{"compound": "SbP2", "space_group": "P21/m", "system": "sheet, 2 layers", "method": "PBE+D3(BJ)", "mean distance to the nearest neighbour [Å]": 2.373, "height between the outermost atoms [Å]": 6.269, "mean spacing of the layers [Å]": 3.748}
{"compound": "Nb2C", "system": "(10-10) film, about 11 Å thick, with Ta for the outermost Nb", "method": "DFT-PBE", "mean distance to the nearest neighbour [Å]": 2.159, "height between the outermost atoms [Å]": 9.453, "distance from a replaced site to the nearest atom of the rest of the film [Å]": 2.100}
{"compound": "orthorhombic tridymite (SiO2)", "space_group": "C2221", "system": "(110) surface, 4.4 Å film", "method": "DFT-PBE", "mean distance to the nearest neighbour [Å]": 1.648, "distance between the film's outermost nuclei [Å]": 2.290, "shortest distance between two atoms [Å]": 1.628}
{"compound": "trigonal Se8 Sn1 Ti3", "space_group": "P-3m1", "system": "freestanding sheet, N = 2 layers", "method": "PBE+D3(BJ)", "mean distance to the nearest neighbour [Å]": 2.567, "height between the outermost atoms [Å]": 9.115, "mean spacing of the layers [Å]": 5.953}
{"compound": "rhombohedral N3 Nb2 Ta1", "space_group": "R32", "system": "(10-10) face, 4.4-Å-thick slab", "method": "DFT-PBE", "mean distance to the nearest neighbour [Å]": 2.107, "distance between the film's outermost nuclei [Å]": 2.793, "shortest distance between two atoms [Å]": 2.045}
{"compound": "CdIn4As4S", "space_group": "R3m", "system": "(11-20) surface, 6.5 Å film", "method": "DFT-PBE", "mean distance to the nearest neighbour [Å]": 2.615, "distance between the film's outermost nuclei [Å]": 4.915, "shortest distance between two atoms [Å]": 2.464}
{"compound": "orthorhombic Cu2 O3 Sr1", "space_group": "Pmmn", "system": "(100) face, 8.0-Å-thick slab", "method": "DFT-PBE", "mean distance to the nearest neighbour [Å]": 1.990, "distance between the film's outermost nuclei [Å]": 6.229, "shortest distance between two atoms [Å]": 1.869}
{"compound": "rhombohedral carbon", "space_group": "R-3m", "system": "freestanding sheet, N = 2 layers", "method": "rev-vdW-DF2", "mean distance to the nearest neighbour [Å]": 1.423, "height between the outermost atoms [Å]": 3.568, "mean spacing of the layers [Å]": 3.568}